Computed values

Calculations on Cd2HgZnS4 in Pm (-3% biaxial strain in the (001) plane) with DFT-LDA yield a harmonic mean of the directional hole effective masses of 0.278 m_e, a strain-induced change in total energy of 11.56 meV atom⁻¹ and an avg. in-plane stress (+ = tension) of -2.654 GPa. Calculations on AlSe₂ in Pa3̄ with rev-vdW-DF2 yield an E_form of -0.54 eV/atom. Calculations on Ni₂Co₄Al₃ in P3̄m1 (in the unit cell of Ti₂Co₄Al₃) with SevenNet-l3i5 (machine-learned potential) yield a c11 of 215.0 GPa, a c12 of 88.55 GPa, a c13 of 58.62 GPa, a c33 of 185.8 GPa and a c44 of 27.52 GPa. With AM05, we obtain for Nb2MnSe4 in C2/m (spins ferromagnetic) a total magnetic moment per atom of 0.62 μB per atom.